Simulation summary

Zn2SeTe (space group P-4m2)
functional: PET-OMat-S (machine-learned potential)
elastic Debye temperature θ_D: 233.7 K

In₄P₂AsSb (space group Cm)
functional: PET-OMAD-S (machine-learned potential)
elastic Debye temperature θ_D: 237.3 K

GaAlN2 (space group P3m1)
functional: DFT-PBEsol
elastic Debye temperature θ_D: 727.7 K

6H-silicon carbide (space group P6₃mc)
functional: PBE+D3
elastic Debye temperature θ_D: 1150 K
experimental value: Debye temperature 1200 K (6H, 300 K)

ordered In₀.₇₅Sc₀.₂₅N (space group Pm)
functional: DFT-PBEsol
elastic Debye temperature θ_D: 384.3 K

CdZnO2 (space group P3m1)
functional: DFT-PBE
elastic Debye temperature θ_D: 224.7 K

BaInO₂I (space group Cmcm)
functional: DFT-PBEsol
elastic Debye temperature θ_D: 199.0 K

CaPdCoP₂ (space group I4̄m2)
functional: PET-OMat-S (machine-learned potential)
elastic Debye temperature θ_D: 434.8 K

alpha-W2C (space group P-3m1)
functional: PET-OMAD-S (machine-learned potential)
elastic Debye temperature θ_D: 374.9 K
experimental value: W2C (phase not stated): Debye temperature 330 K

ordered Zr₀.₅Ti₀.₅N (space group P4/mmm)
functional: DFT-PBE
elastic Debye temperature θ_D: 758.7 K

molybdenum diboride (space group P6/mmm), on the lattice of VB2
functional: DFT-PBEsol
elastic Debye temperature θ_D: 893.9 K
experimental value: unstrained MoB2 (phase not stated): Debye temperature 534 K (calorimetric, low-temperature heat capacity)

Ga₆NP₅ (space group C222)
functional: SevenNet-0 (machine-learned potential)
elastic Debye temperature θ_D: 332.2 K

Sn (space group P63/mmc)
functional: DFT-PBE
elastic Debye temperature θ_D: 198.6 K
experimental value: Sn (phase not stated): Debye temperature 195 K (calorimetric, low temperature)

In₅AlP₆ (space group Cm)
functional: MACE-MPA-0 (machine-learned potential)
elastic Debye temperature θ_D: 306.6 K

ordered Ge₀.₂₅Si₀.₇₅ (space group P2/m)
functional: GFN1-xTB (tight binding)
elastic Debye temperature θ_D: 450.3 K

Mg₃SSeTe (space group P3m1)
functional: DFT-PBE
elastic Debye temperature θ_D: 248.2 K